TaNb3As2Bi2 [Pmm2] (+1.5% uniaxial strain along [001]) was studied in WC, where its energy relative to the unstrained cell equals 1.788 meV/atom and its uniaxial stress, positive in tension equals 1.816 GPa.

In3GaTe2Se2 [P3m1] (-3% uniaxial deformation along [1-100]) was studied in r2SCAN+rVV10, where its energy relative to the unstrained cell equals 5.395 meV/atom and its uniaxial stress, positive in tension equals -1.839 GPa.

gamma-Si3N4 (-1% equibiaxial strain in (001)) was studied in DFT (PBE), where its energy relative to the unstrained cell equals 3.157 meV/atom and its mean in-plane stress, positive in tension equals -5.926 GPa.

Si4GeC3 [P-43m] (+3% equibiaxial strain in (001)) was studied in CHGNet 0.3.0 (machine-learned potential), where its energy relative to the unstrained cell equals 11.21 meV/atom and its mean in-plane stress, positive in tension equals 4.995 GPa.

Within MACE-MPA-0 (machine-learned potential), Ru5Co [P-3m1] (+1.5% biaxial strain in the (0001) plane) is found to have an energy relative to the unstrained cell of 12.31 meV/atom and a mean in-plane stress, positive in tension of 9.397 GPa.

A two-dimensional (2D) nanosheet of VMoO5 (+2% in-plane uniaxial strain perpendicular to the shortest lattice vector) was studied in r2SCAN meta-GGA, where its energy relative to the unstrained cell equals 0.166 meV/atom and its uniaxial stress, positive in tension equals -0.132 N/m.

Within DFT-LDA, Ca3SnI8 [P3m1] (-0.5% equibiaxial strain in (0001)) is found to have an energy relative to the unstrained cell of 0.227 meV/atom and a mean in-plane stress, positive in tension of -0.194 GPa.

Within DFT (PBEsol), A-type La2O3 (+0.75% equibiaxial strain in (10-10)) is found to have an energy relative to the unstrained cell of 0.571 meV/atom and a mean in-plane stress, positive in tension of 0.895 GPa.

GeSc2SeTe3 [Imm2] (-3% uniaxial deformation along [010]) was studied in PET-OMAD-S+D3(BJ) (machine-learned potential), where its energy relative to the unstrained cell equals 12.37 meV/atom and its uniaxial stress, positive in tension equals -5.492 GPa.

Fe2PtNi2 [Cm] (+3% biaxial strain in (001), no Poisson relaxation) was studied in DFT (PBEsol) (remark: doubtful), where its energy relative to the unstrained cell equals 30.55 meV/atom.

Cu2GaInSe4 [I-4] (-1.2% biaxial strain in the (001) plane) was studied in DFT (PBE) (remark: doubtful: it includes the strain energy of another functional's geometry), where its energy relative to the unstrained cell equals 7.025 meV/atom.

Ga4Al4As7Sb [Pm] (-2% uniaxial deformation along [001]) was studied in GFN1-xTB (tight binding), where its energy relative to the unstrained cell equals 2.220 meV/atom and its uniaxial stress, positive in tension equals -1.567 GPa.

Co2ZrSi2 [I4/mmm] ([100], [001] shear strain component = +0.75%) was studied in PET-OMAD-S (machine-learned potential), where its energy relative to the unstrained cell equals 0.272 meV/atom and its shear stress equals 0.866 GPa.

Pb2ZrGeO6 [Amm2] (-3.6% biaxial strain in (100), no Poisson relaxation) was studied in DFT (PBE), where its energy relative to the unstrained cell equals 19.79 meV/atom and its mean in-plane stress, positive in tension equals -7.000 GPa.

Within PBE+D3(BJ), In2SeS [Pm] (+2.4% equibiaxial strain in (001)) is found to have an energy relative to the unstrained cell of 7.569 meV/atom and a mean in-plane stress, positive in tension of 1.754 GPa.

Within DFT (PBEsol), Cu2ZnSnSe4 [I-42m] (+1.6% biaxial strain in (001), no Poisson relaxation) is found to have an energy relative to the unstrained cell of 4.586 meV/atom and a mean in-plane stress, positive in tension of 2.095 GPa.

LuLaRu6Si4 [P6/mmm] (-2% equibiaxial strain in (0001)) was studied in PET-OMAD-S (machine-learned potential), where its energy relative to the unstrained cell equals 8.472 meV/atom and its mean in-plane stress, positive in tension equals -4.540 GPa.

Within CHGNet 0.3.0 (machine-learned potential), a sheet of WSSe (-1.6% biaxial strain in its plane) is found to have an energy relative to the unstrained cell of 6.463 meV/atom and a mean in-plane stress, positive in tension of -2.107 N/m.

Within rigid-ion Morse (force field), SrZrO3 [Pnma] (-2% uniaxial strain along [010]) is found to have an energy relative to the unstrained cell of 5.186 meV/atom and a uniaxial stress, positive in tension of -6.056 GPa.

TiZr2Al [R-3m] (+0.8% uniaxial strain along [11-20]) was studied in SevenNet-0 (machine-learned potential), where its energy relative to the unstrained cell equals -0.027 meV/atom and its uniaxial stress, positive in tension equals -0.054 GPa.

Within DFT (PBEsol), CaPbZrTiO6 [Pm] (+3% biaxial strain in the (010) plane, other dimensions held) is found to have an energy relative to the unstrained cell of 14.97 meV/atom and a mean in-plane stress, positive in tension of 5.524 GPa.

Within DFT (PBE), tetragonal Sr3Ru2O7 ([100] axis strained by +2%, remaining dimensions unchanged) (remark: doubtful) is found to have an energy relative to the unstrained cell of 4.189 meV/atom.

monoclinic ZrO2 (-0.8% equibiaxial strain in (010)) was studied in DFT (PBEsol), where its energy relative to the unstrained cell equals 1.145 meV/atom and its mean in-plane stress, positive in tension equals -1.818 GPa.

rutile SnO2 [P42/mnm] ([100], [001] shear strain component = +1.5%) was studied in PBE+SOC, where its energy relative to the unstrained cell equals 0.747 meV/atom and its shear stress equals 1.267 GPa.

Within SevenNet-0 (machine-learned potential), Pb2SeSO6 [Pm] (-2% equibiaxial strain in (010)) is found to have an energy relative to the unstrained cell of 3.297 meV/atom and a mean in-plane stress, positive in tension of -1.685 GPa.

Within Tersoff (force field), wurtzite SiGe (+2% equibiaxial strain in (0001)) is found to have an energy relative to the unstrained cell of 10.30 meV/atom and a mean in-plane stress, positive in tension of 3.762 GPa.

Within DFT-LDA, SnSi4Ge5 [Cm] (+4.5% uniaxial strain along [001]) is found to have an energy relative to the unstrained cell of 20.82 meV/atom and a uniaxial stress, positive in tension of 6.700 GPa.

Within r2SCAN meta-GGA, GaAs (-1% uniaxial deformation along [111]) is found to have an energy relative to the unstrained cell of 1.025 meV/atom and a uniaxial stress, positive in tension of -1.421 GPa.

Within PET-MAD-S 1.6+D3(BJ) (machine-learned potential), BiSbSTe2 [R3m] (-2% equibiaxial strain in (0001)) is found to have an energy relative to the unstrained cell of 5.801 meV/atom and a mean in-plane stress, positive in tension of -1.564 GPa.

zinc-blende AlP [F-43m] (+1% biaxial strain in the (111) plane) was studied in DFT (PBEsol), where its energy relative to the unstrained cell equals 2.288 meV/atom and its mean in-plane stress, positive in tension equals 1.821 GPa.

MgZnO2 [Pmc21] (-1.6% uniaxial strain along [100]) was studied in DFT (PBEsol), where its energy relative to the unstrained cell equals 1.234 meV/atom and its uniaxial stress, positive in tension equals -2.017 GPa.

Within DFT-LDA, CdZnO2 [P-4m2] (-1.5% uniaxial deformation along [100]) is found to have an energy relative to the unstrained cell of 0.700 meV/atom and a uniaxial stress, positive in tension of -1.240 GPa.